At the r²SCAN+rVV10 level, the etch step (*O)3Si(CH3) + H2O(g) → (*O)3Si(OH) + CH4(g) (H2O replacing CH3) on α-cristobalite SiO2(101) with 4.9 Si-CH3 per nm² (A_cell = 1.63 nm²) shows a Si-O distance at the transition state (a bond that the reaction forms) of 1.87 Å, a C-H distance at the transition state (a bond that the reaction forms) of 1.32 Å, a O-H distance at the transition state (a bond that the reaction breaks) of 1.27 Å, a Si-C distance at the transition state (a bond that the reaction breaks) of 2.18 Å and a lower bound on the transition state's imaginary frequency of 1088 cm-1.
According to r²SCAN+rVV10, the etch step (*Si)3Si(OH) + H2O(g) → (*Si)2Si(OH)2 + *SiH (H2O breaking the Si-Si back bond) on H-terminated Si(111) (one H per surface Si atom) (A_cell = 1.15 nm²) has a Si-O distance at the transition state (a bond that the reaction forms) of 1.79 Å, a Si-H distance at the transition state (a bond that the reaction forms) of 1.83 Å, a O-H distance at the transition state (a bond that the reaction breaks) of 1.12 Å, a Si-Si distance at the transition state (a bond that the reaction breaks) of 3.21 Å and a lower bound on the transition state's imaginary frequency of 580 cm-1.
At the r²SCAN+rVV10 level, the reaction SiMe3Cl → SiMe3* + Cl* (SiMe3Cl = chlorotrimethylsilane) on amorphous Al₂O₃ with 7.2×10¹⁴ OH/cm² (in-plane cell area 1.11 nm²) (remark: one patch of a glass that a learned potential made; the slab has a lower form) shows a Si-O distance at the transition state (a bond that the reaction forms) of 2.13 Å, a Cl-Al distance at the transition state (a bond that the reaction forms) of 2.72 Å, a Si-Cl distance at the transition state (a bond that the reaction breaks) of 2.33 Å and a lower bound on the transition state's imaginary frequency of 108 cm-1.
At the r²SCAN+rVV10 level, the etch step (*N)2SiF2 + H2O(g) → (*N)SiF2(OH) + *NH (H2O breaking the Si-N back bond; once the site has reacted with 1 HF; the site also has a dative bond to *NH2) on β-Si₃N₄(0001) with 6.0 × 10^14 cm⁻² NH₂ and 6.0 × 10^14 cm⁻² NH (1.50 nm² slab cell) shows a Si-O distance at the transition state (a bond that the reaction forms) of 1.83 Å, a N-H distance at the transition state (a bond that the reaction forms) of 1.46 Å, a O-H distance at the transition state (a bond that the reaction breaks) of 1.12 Å, a Si-N distance at the transition state (a bond that the reaction breaks) of 2.38 Å and a lower bound on the transition state's imaginary frequency of 743 cm-1.
At the r²SCAN+rVV10 level, the etch step (*Si)2Si(OH)2 + H2O(g) → (*Si)Si(OH)3 + *SiH (H2O breaking the Si-Si back bond; once the site has reacted with 1 H2O) on Si0.5Ge0.5(100)-(2×1), with one H on each dimer atom (at the Si that starts bonded to O at 1.64, O at 1.65, Si at 2.36 and Si at 2.36 Å, whose 2.36 Å bond breaks, 1.22 nm² cell) (remark: one random arrangement of the alloy) shows a Si-O distance at the transition state (a bond that the reaction forms) of 1.81 Å, a Si-H distance at the transition state (a bond that the reaction forms) of 2.34 Å, a O-H distance at the transition state (a bond that the reaction breaks) of 0.98 Å and a Si-Si distance at the transition state (a bond that the reaction breaks) of 3.14 Å.
At the r²SCAN+rVV10 level, the reaction Si(OH)(OtBu)3 → Si(OtBu)3* + OH* (Si(OH)(OtBu)3 = tris(tert-butoxy)(hydroxy)silane) on clean (110) facet of Mo (in-plane cell area 1.12 nm²) (remark: crowded by its periodic images) shows a Si-O distance at the transition state (a bond that the reaction breaks) of 2.45 Å and a lower bound on the transition state's imaginary frequency of 83 cm-1.
At the r²SCAN+rVV10 level, the reaction SiMe2(NMe2)2 → SiMe2(NMe2)* + NMe2* (dissociative adsorption) on unpassivated monoclinic HfO₂(1̄11) surface (in-plane supercell area 1.31 nm²) (remark: the saddle may be that of another motion) shows a Si-O distance at the transition state (a bond that the reaction forms) of 1.81 Å, a N-Hf distance at the transition state (a bond that the reaction forms) of 2.27 Å, a Si-N distance at the transition state (a bond that the reaction breaks) of 1.99 Å and a lower bound on the transition state's imaginary frequency of 57 cm-1.
According to r²SCAN+rVV10, the reaction SiPh(OMe)3 → SiPh(OMe)2* + OMe* (SiPh(OMe)3 = trimethoxy(phenyl)silane) on clean (111) facet of Cu (in-plane cell area 1.48 nm²) has a Si-O distance at the transition state (a bond that the reaction breaks) of 2.32 Å and a lower bound on the transition state's imaginary frequency of 109 cm-1.